Calculated properties

Compound, System, Theory, Remark, Fermi level position with respect to the VBM for 10×10¹³ holes/cm² [meV], Fermi level position with respect to the VBM for 3×10¹³ holes/cm² [meV], Fermi level position with respect to the VBM for 1×10¹³ holes/cm² [meV], Height of the Fermi level above the bottom of the conduction band at 1×10¹³ electrons per square centimeter [meV], Height of the Fermi level above the bottom of the conduction band at 3×10¹³ electrons per square centimeter [meV]
α-In2Se3-type monolayer of In2Se3 in its polar form, "the polar form is taken with its fourfold metal below and sixfold above, doped by two symmetric gates, carriers at 300 K, atoms held fixed", DFT (LDA), not checked against measurements; rough if the carriers fill a light pocket, -42, 8, 43, 117, 335
SnS-type monolayer of GeSe in its polar form, "doped by two symmetric gates, carriers at 300 K, atoms held fixed", DFT (LDA), not checked against measurements; rough if the carriers fill a light pocket, -474, -230, -140, 34, 114